DFT results

r2SCAN+rVV10 run on polar orthorhombic (Pca21) HfO2 with Sm on 12.5% of the cation sites and compensating vacancies on 3.12% of the O sites, stress-free, one quasi-random Hf28Sm4O62 cell, uniform polarization reversal with oxygen crossing the cation planes, through Pbcm (remark: 4f levels left out) finished: transition-state volume per cation = 33.66 Å^3, calculated band-gap energy (at the transition state) = 3.73 eV